Computed values

BN (boron nitride) (F-43m), vacancy-mediated Sc diffusion on the B sublattice, path: the lowest for long-range travel, charge -3 | DFT-r2SCAN (remark: not checked against measurements) | lowest principal value of the elastic dipole difference, saddle point minus orientation-averaged ground state (positive = expansive): -22.9 eV | middle eigenvalue of ΔP = P_saddle − ⟨P_ground state⟩, with ⟨ ⟩ the average over orientations (positive for lattice expansion): 1.7 eV | max. principal value of the migration dipole tensor, transition state minus orientational average of the ground state (> 0 for expansion): 23.7 eV
cubic zirconium mononitride, vacancy-mediated In diffusion on the Zr sublattice, path: the lowest for long-range travel | DFT-r2SCAN (remark: a rival form or path lies close; not checked against measurements) | lowest principal value of the elastic dipole difference, saddle point minus orientation-averaged ground state (positive = expansive): 5.1 eV | middle eigenvalue of ΔP = P_saddle − ⟨P_ground state⟩, with ⟨ ⟩ the average over orientations (positive for lattice expansion): 8.5 eV | max. principal value of the migration dipole tensor, transition state minus orientational average of the ground state (> 0 for expansion): 25.6 eV
cubic Sc2O3 (Ia-3), C migration by the interstitial mechanism, path: the lowest for long-range travel, charge -2 | DFT-PBEsol (remark: a rival form or path lies close; not checked against measurements) | lowest principal value of the elastic dipole difference, saddle point minus orientation-averaged ground state (positive = expansive): -12.7 eV | middle eigenvalue of ΔP = P_saddle − ⟨P_ground state⟩, with ⟨ ⟩ the average over orientations (positive for lattice expansion): -2.3 eV | max. principal value of the migration dipole tensor, transition state minus orientational average of the ground state (> 0 for expansion): 8.0 eV
corundum (aluminum oxide), diffusion of interstitial vanadium, path: the lowest for long-range travel along one line, charge +2 | DFT-HSE06 (remark: the supercell may bias an open shell's anisotropy; not checked against measurements) | lowest principal value of the elastic dipole difference, saddle point minus orientation-averaged ground state (positive = expansive): 2.0 eV | middle eigenvalue of ΔP = P_saddle − ⟨P_ground state⟩, with ⟨ ⟩ the average over orientations (positive for lattice expansion): 10.1 eV | max. principal value of the migration dipole tensor, transition state minus orientational average of the ground state (> 0 for expansion): 23.1 eV
ZB gallium(III) arsenide, diffusion of interstitial Ni, path: the lowest for long-range travel, charge 0 | DFT-PBEsol (remark: the same calculation in r2SCAN missed its lab check) | lowest principal value of the elastic dipole difference, saddle point minus orientation-averaged ground state (positive = expansive): -2.3 eV | middle eigenvalue of ΔP = P_saddle − ⟨P_ground state⟩, with ⟨ ⟩ the average over orientations (positive for lattice expansion): -2.2 eV | max. principal value of the migration dipole tensor, transition state minus orientational average of the ground state (> 0 for expansion): 1.3 eV